| Compound | Symmetry | Case | Functional | Remark | Result | expt. |
|---|---|---|---|---|---|---|
| BaCa2FeO5 | Immm, No. 71 | - | PBEsol | doubtful: the k-mesh, or the interpolation on it, may be too coarse | largest on-site spin moment 2.232 μ_B | - |
| Mo2RhAl | Pmmm, No. 47 | - | r2SCAN | - | crystallographic density D_x 9.078 g cm⁻³; nearest-neighbor distance averaged over all atoms 2.534 Å; lattice parameter along the a axis 2.723 Å; lattice constant b 4.221 Å; unit-cell parameter c 5.120 Å; average distance from the Al site to its 12 nearest neighbors 2.752 Å | - |
| Ga4BAs3Sb2 | R3m, No. 160 | fixed Al4BAs3Sb2 cell | LAK | - | N(E) within ~0.2 eV of E_F 0.049 states/eV per atom | - |
| Cu2MnSiSe4 | Fmm2, No. 42 | - | SevenNet-0 (machine-learned potential) | - | bulk modulus K 60 GPa | - |
| beta-lithium antimonide | - | (001)-plane biaxial strain: +1% | GW (G0W0 from PBE) | - | calculated band gap 1.33 eV | unstrained Li3Sb (β, Fm-3m): band gap 1.25 eV |
| Ge4S7O | P1, No. 1 | - | LDA | - | hole effective mass (harmonic mean over directions) 0.610 mₑ; formation energy referenced to the P41212 phases of GeO2 and GeS2 30.73 meV per atom | - |
| Cs5HBr4 | C2/m, No. 12 | - | DD-RSH-CAM+SOC | - | calculated band gap 5.94 eV | - |
| RhCu2Al | F-43m, No. 216 | - | MACE-MPA-0 (machine-learned potential) | - | heat of formation -0.39 eV atom⁻¹ | - |
| Ti5NbAl2C4 | P3m1, No. 156 | - | r2SCAN | - | heat of formation -0.90 eV atom⁻¹ | - |
| ordered Cs0.5Na0.5AgSe | P-3m1, No. 164 | - | PBEsol+D3 | - | heat of formation -0.62 eV atom⁻¹ | - |
| TaPt5 | P2/m, No. 10 | - | optPBE-vdW | - | N(E) within ~0.4 eV of E_F 0.745 states/eV per atom | - |
| alpha-ThSi2-type lanthanum disilicide | - | - | r2SCAN | - | cell volume per atom 21.9 Å³/atom | - |
| HfNbO4 | I-4m2 | - | HSE06 | - | calculated band gap 0.00 eV | - |
| CoPt3O6 | Cmmm, No. 65 | under an applied pressure of 2 GPa | LDA+U | not the ground state | total magnetic moment per atom 0.30 μB/atom | - |
| Ti3MoC2As2 | P3m1, No. 156 | - | HSE06 | - | calculated band gap 0.00 eV | - |
| Ba3As6N8O6 | P-3 | - | MGGAC | - | calculated band gap 4.13 eV | - |